DFT results

Within r²SCAN+rVV10, the reaction O-H* + SiH2I2 → O-SiH2I* + HI on methylated amorphous SiO2 as a model for SiOCH, with 2.8 Si–CH3 nm⁻² and 1.4 OH nm⁻² (1.45 nm² cell) (remark: one patch of a glass that a learned potential made; the slab may have a lower form) is found to have a QTAIM charge of the reacting O atom at the transition state of -1.54 e, a QTAIM charge of the reacting H atom at the transition state of 0.62 e, a QTAIM charge of the reacting Si atom at the transition state of 2.55 e and a QTAIM charge of the reacting I atom at the transition state of -0.54 e.

The reaction B2H6 → B2H6* (in which its B-H bond parts) on amorphous Al2O3 film surface with an areal OH density of 7.2/nm² (1.11 nm² cell) was studied in r²SCAN+rVV10 (remark: one patch of a glass that a learned potential made; the slab has a lower form), where its QTAIM charge of the reacting O atom at the transition state equals -1.36 e, its QTAIM charge of the reacting B atom at the transition state equals 1.93 e and its QTAIM charge of the reacting H atom at the transition state equals -0.58 e.

Within r²SCAN+rVV10, the reaction O-H* + Hf(MeCp)2Me2 → O-Hf(MeCp)2Me* + CH4 (Hf(MeCp)2Me2 = dimethylbis(methylcyclopentadienyl)hafnium) at a full inhibitor layer of bis(dimethylamino)dimethylsilane (bound by SiMe2(NMe2)2 + H* → SiC4H12N* + C2H7N; 1.7 per nm²), less one molecule per cell, on amorphous HfO2 film surface with an areal OH density of 6.7/nm² (1.19 nm² cell) (remark: one patch of a glass that a learned potential made) is found to have a QTAIM charge of the reacting O atom at the transition state of -1.32 e, a QTAIM charge of the reacting H atom at the transition state of 0.41 e, a QTAIM charge of the reacting Hf atom at the transition state of 2.19 e and a QTAIM charge of the reacting C atom at the transition state of -0.47 e.